First-principles data

r²SCAN gives an added Nb atom in a-Ti₃₇Al₂₇C₃₆ (initially placed in the largest voids and relaxed, averaged over sites) (remark: a learned potential made the glass) a magnetic moment of Nb at the easiest hop's saddle of 0.0 μB and a d_min(Nb–X), X = any atom, at the lowest-energy-barrier saddle point of 2.36 Å.